DFT results

- SiO2 on Si(001), Si atom (bonded to 1 N at 1.82 Å and 3 Si at 2.35 to 2.43 Å; bonded to the added N; 5.0 Å into the Si from the interface) at N on Si's site with added H (charge 0; 3.5 Å into the Si from the interface) in a stack: HSE06 ΔSCF (remark: atoms' shifts narrowly missed their lab check; one small model of the interface; the frozen core made Si's shifts 12% too large in test molecules) Si 2p core-level shift relative to the mean binding energy inside defect-free Si 0.98 eV